DFT results

* F loss from MoF₅* to form MoF₄* and F* on the Si-terminated (112) facet of tetragonal-phase MoSi₂ already carrying 16.9 Si adatoms per nm², lateral cell area: 1.24 nm²: optB88-vdW//rev-vdW-DF2 (remark: the same calculation in rev-vdW-DF2 missed its lab check on clean surfaces' barriers; the layer has a lower arrangement that the search missed; the surface itself rearranges; counts from the reactant's rearranged layer; no saddle, as the path falls straight to the products) barrier along the proposed path, relative to the gas-phase reactant -2.03 eV
* reaction HCl* → Cl* + H* on Si/Ti-terminated C54-TiSi2(131) (axes a < b < c): r2SCAN+rVV10//rev-vdW-DF2 (remark: the same calculation in rev-vdW-DF2 missed its lab check; no saddle, as the path falls straight to the products; a reactant or product has no intact minimum) barrier along the proposed path, relative to the gas-phase reactant -0.16 eV